{"compound": "β-Si3N4(0001) with 6.0 NH2/nm² and 6.0 NH/nm²", "system": "band of the Si-N stretch of NH2 bonded to Si (2 modes per cell) at the reacting site before the step N-H* + SiMe3Cl → N-SiMe2Cl* + CH4, simulation cell of 1.5 nm²", "method": "HSE06-D3(BJ)", "remark": "such values missed their lab check in r2SCAN+rVV10", "harmonic wavenumber (intensity-weighted mean) [cm-1]": 850}